Computed values

hexagonal Al3 Ga1 Ti2 Zr3 (P6₃/mcm, no. 193) | r2SCAN (remark: the magnetic order is undecided) | net magnetic moment μ 0.23 μ_B/atom